Simulation summary

With PBEsol on HSE06 bands+SOC, we obtain for rhombohedral MgCdSTe in R3m, rhombohedral (+1% (0001) biaxial strain) an isotropically averaged electron mobility μ_e at room temperature of 339.8 cm²/(V s), a mean electron mobility in the plane of strain at room temperature of 327.8 cm²/(V s), an electron mobility perpendicular to the strained plane at room temperature of 363.9 cm²/(V s), an orientation-averaged mobility of holes at room temperature of 85.97 cm²/(V s), a μ_p (∥ strained plane, avg., 300 K) of 125.2 cm²/(V s) and a μ_h,⊥ (⊥ to strained plane, T = 300 K) of 7.563 cm²/(V s).
Calculations on Sc2InAl2N5 in C2/m (-1% biaxial strain in the (001) plane) with PBEsol yield a calculated E_gap of 1.8 eV.